compound; symmetry; system; theory; remark; substitution energy E_sub [eV]
cerium hexaboride; Pm-3m; La-on-Ce substitution, 1 of 4 replaced; DFT (PBEsol); -; -0.39
Ni8Ge5Si3; Pm; Bi-on-Ge substitution (site 5 of 5), 1 of 10 replaced; PET-OMat-S (machine-learned potential); -; 1.59
HfZrSi2O8; I-4m2; Sb-on-Si substitution (site 2 of 2), 1 of 6 replaced; AM05; doubtful: it includes the strain energy of another functional's geometry; 7.78
NaBi; P4/mmm; Ti-on-Na substitution, 1 of 16 replaced; DFT (PBE); -; 0.78
SrCu2As2; I4/mmm; Zn-on-Cu substitution, 1 of 10 replaced; r2SCAN meta-GGA; -; 0.01
MgCdSn2O6; R3; In-on-Sn substitution (site 1 of 2), 1 of 8 replaced; DFT (PBEsol); -; 2.40
TiMoAl6; C2/m; Pb-on-Mo substitution, 1 of 6 replaced; DFT (PBEsol); -; 4.13
W2MoCrN4; P-3m1; vanadium-on-Cr substitution, 1 of 4 replaced; vdW-DF-cx; doubtful: it includes the strain energy of another functional's geometry; -1.30